Simulation summary

Pd2PtSb3 in P6322 by DFT-r2SCAN => modulus of rigidity (G) 31 GPa, Young's modulus of elasticity 87 GPa
hexagonal magnesium diboride, dilute Fe impurity by DFT-r2SCAN => heat of solution of iron on the magnesium sublattice 0.39 eV, heat of solution of iron on the magnesium sublattice at the solubility limit 0.85 eV, ΔV per Fe-for-Mg substitution -4.9 Å^3, Fe–vacancy binding energy for Fe on the Mg site -0.08 eV
Er3Ni13B2 in P6/mmm by DFT-r2SCAN (remark: 4f moments left out; the magnetic order is undecided) => net magnetic moment μ 0.0 Bohr magnetons per atom
Ho2ErB6 in P6/mmm by r2SCAN+rVV10 => cell volume per atom 12 Å3/atom
Sr24HfOsW6N32 (001) in P1 by DFT-r2SCAN (remark: may be polar) => surface energy per unit area 0.9 J/m²
K2W4O13 (potassium tetratungstate) in P-3 by DFT-HSE06 => theoretical smallest direct gap 3.83 eV
Al2Ge2TeO10 (101) in P4_2/mnm by HSE06, as a correction to r2SCAN+rVV10 (remark: about 1.0 eV more on a face of like energy) => ionization energy (HSE06) 8.76 eV, electron affinity χ of the lowest-energy surface calculated with HSE06 5.01 eV
Ba2Bi2O5 in P2_1/c by DFT-HSE06 => theoretical smallest direct gap 3.00 eV
Co2Sb3As3 in R-3 by r2SCAN+rVV10 => heat of formation -0.2 eV per atom
Cs2CuAlCl5F in P-1 by DFT-r2SCAN => theoretical VBM–CBM gap 3.7 eV
Zn2SiO4 (zinc silicate) in I-42d by r2SCAN+rVV10 => vertical energy gap from the conduction band edge to the next band up 3.94 eV, smallest energy separation to the next band among states near the valence band maximum 0.03 eV, hole effective mass in the lightest direction 4.24 mₑ, m_h* along the heaviest direction 8.52 mₑ, magnitude of the exchange splitting of the valence band edge 0.00 eV, separation ΔE between the top valence band and the next lower band at the hole band edge 0.15 eV
KTaSeS in P63mc, (10-10) surface by r2SCAN+rVV10 => surface energy per unit area 1.1 J/m²